At the r2SCAN meta-GGA level, the (100) surface of VHfTaC3 (I4mm) (6.3 Å film) shows a surface energy σ of 3.26 J/m².
According to r2SCAN meta-GGA, the (11-20) surface of rock-salt SnTe (Fm-3m) (8.9 Å film) (remark: doubtful: it includes the strain energy of another functional's geometry) has a surface energy σ of 0.21 J/m².
According to DFT (PBEsol), the (100) surface of GaTaO4 (C2/m) (12.0 Å film) has a surface energy σ of 1.86 J/m².
According to HSE06 hybrid DFT, the (110) facet of W8Mo (I4/mmm) (6.7 Å thick film) (remark: doubtful: it includes the strain energy of another functional's geometry) has a surface energy σ of 3.88 J/m².